| Crystal | Symmetry | Theory | Density-of-states mass of the electrons [mₑ] | Electron mass in the lightest direction [mₑ] | Electron mass in the heaviest direction [mₑ] | Electrons' distance to the next band at their edge [eV] | Density-of-states mass of the holes [mₑ] | Hole mass in the lightest direction [mₑ] |
|---|---|---|---|---|---|---|---|---|
| cubic Ba$_2$O$_6$TeZn | Fm$\bar{3}$m | r2SCAN+rVV10 | 0.24 | 0.25 | 0.25 | 4.10 | 7.05 | 2.17 |